DFT results

Within DFT-PBEsol, SnSi2CGe2 (space group #44) (+2.4% equibiaxial strain in (001), other strain components zero) (remark: doubtful) is found to have a strain energy of 12.19 meV/atom.

Within MACE-MPA-0+D3(BJ) (machine-learned potential), ordered Al0.5In0.5CuO2 (space group #164) ((0001) plane strained biaxially by -2.4%) is found to have a strain energy of 10.01 meV/atom and a mean in-plane stress (negative in compression) of -5.888 GPa.

Within DFT-PBE, ordered YTa0.5Nb0.5O4 (space group #5) ((010) plane strained biaxially by +2.25%) (remark: doubtful) is found to have a strain energy of 11.83 meV/atom.

Within PET-MAD-S 1.6 (machine-learned potential), a sheet of MoS2 (-1.2% biaxial strain in its plane) is found to have a strain energy of 5.023 meV/atom and an average in-plane stress σ_2D (+ tensile, − compressive) of -2.345 N/m.